Calculated properties

Task: estimate the r2SCAN+rVV10 result for a C atom (in C2H6N; bonded to 3 H and N; one of 2 alike) of the adsorbed product of the step ZrCp(NMe2)3 → Zr(C5H5)(NMe2)2* + NMe2* on bare Ge(100), with buckled dimers (p(2×2)) (coverage 0.78 per nm²) (remark: the product may have lower forms).
Answer: d$_{min}$(C–H) 1.09 Å, max. C-H bond distance 1.11 Å, d(C–N) 1.45 Å and perpendicular height above the outermost heavy atom of the adsorbate-free substrate 1.3 Å

Q: What does r2SCAN+rVV10 give for a C atom (in C4H12N2Sb; bonded to 3 H and N; one of 4 alike) of the adsorbed product of the step O-H* + Sb(NMe2)3 → O-Sb(NMe2)2* + HNMe2 on hydroxylated α-Al$_2$O$_3$(0001) termination with 15.3 μ-OH/nm² (coverage 0.73 per nm²) (remark: the product may have lower forms)?
A: The d$_{min}$(C–H) is 1.09 Å, the max. C-H bond distance is 1.10 Å, the d(C–N) is 1.45 Å and the perpendicular height above the outermost heavy atom of the adsorbate-free substrate is 2.9 Å.

Task: estimate the r2SCAN+rVV10 result for a C atom (bonded to 3 H and Si; one of 3 alike) of intact adsorbed SiMe3(NH2) on bare Cu(111) (coverage 1.14 per nm²).
Answer: d$_{min}$(C–H) 1.09 Å, max. C-H bond distance 1.10 Å, d(C–Si) 1.86 Å and perpendicular height above the outermost heavy atom of the adsorbate-free substrate 3.3 Å

Task: estimate the r2SCAN+rVV10 result for a C atom (bonded to 2 H, N and C; one of 3 alike) of intact adsorbed Zr(NEtMe)4 on pristine (-111) facet of m-ZrO$_2$ (coverage 0.75 per nm²).
Answer: d$_{min}$(C–H) 1.09 Å, max. C-H bond distance 1.11 Å, d(C–N) 1.47 Å, r(C-C) 1.52 Å and perpendicular height above the outermost heavy atom of the adsorbate-free substrate 2.0 Å

Task: estimate the r2SCAN+rVV10 result for a C atom (in C6H18N3Ta; bonded to 3 H and N; one of 6 alike) of the adsorbed product of the step O-H* + O-Ta(NMe2)4* → (O)2Ta(NMe2)3* + HNMe2 (earlier: Ta(NMe2)5 binds at O-H and loses NMe2 as HNMe2) on hydroxylated hexagonal La$_2$O$_3$(0001) surface at a coverage of 10.0 OH nm⁻² (coverage 0.83 per nm²) (remark: one of several forms of this termination; the surface is metastable, as it has a lower form; the product may have lower forms).
Answer: d$_{min}$(C–H) 1.09 Å, max. C-H bond distance 1.11 Å, d(C–N) 1.45 Å and perpendicular height above the outermost heavy atom of the adsorbate-free substrate 3.0 Å

Q: What does r2SCAN+rVV10 give for a C atom (in CH3S; bonded to 3 H and S) of reacted MeSH (split into CH3S (on Hf) and H (on O)) on bare monoclinic HfO2(-111) (coverage 0.76 per nm²) (remark: other products may be lower)?
A: The d$_{min}$(C–H) is 1.09 Å, the max. C-H bond distance is 1.10 Å, the d(C–S) is 1.82 Å and the perpendicular height above the outermost heavy atom of the adsorbate-free substrate is 1.9 Å.

Q: What does r2SCAN+rVV10 give for a C atom (bonded to 3 H and N; one of 6 alike) of intact adsorbed SiH(NMe2)3 on clean c-TaN(100) with a distorted structure (coverage 0.65 per nm²) (remark: the thin slab distorts; the surface is metastable, as it has a lower form)?
A: The d$_{min}$(C–H) is 1.09 Å, the max. C-H bond distance is 1.10 Å, the d(C–N) is 1.45 Å and the perpendicular height above the outermost heavy atom of the adsorbate-free substrate is 4.2 Å.

Q: What does r2SCAN+rVV10 give for a C atom (bonded to 3 H and Al; one of 3 alike) of intact adsorbed AlMe3 on AlN(10-10) with one OH adsorbed at each top-layer Al site and one H at each top-layer N site (coverage 1.08 per nm²) (remark: the surface is metastable, as it has a lower form)?
A: The d$_{min}$(C–H) is 1.09 Å, the max. C-H bond distance is 1.10 Å, the d(C–Al) is 1.99 Å and the perpendicular height above the outermost heavy atom of the adsorbate-free substrate is 1.8 Å.